First-principles data

[r2SCAN] cubic Hf₂TcRu (Fm3̄m): intensity reflection coefficient at 450 nm = 50 %, intensity reflection coefficient at 550 nm = 52 %, intensity reflection coefficient at 633 nm = 46 %, intensity reflection coefficient at 650 nm = 45 %
[r2SCAN] Eu2NH (R-3m): intensity reflection coefficient at 450 nm = 21 %, intensity reflection coefficient at 550 nm = 15 %, intensity reflection coefficient at 633 nm = 11 %, intensity reflection coefficient at 650 nm = 13 %
[r2SCAN] Zr2BSe (R-3m): intensity reflection coefficient at 450 nm = 39 %, intensity reflection coefficient at 550 nm = 38 %, intensity reflection coefficient at 633 nm = 42 %, intensity reflection coefficient at 650 nm = 43 %
[r2SCAN+rVV10] AgPd2Te6 (C2/m): intensity reflection coefficient at 450 nm = 56 %, intensity reflection coefficient at 550 nm = 56 %, intensity reflection coefficient at 633 nm = 56 %, intensity reflection coefficient at 650 nm = 56 %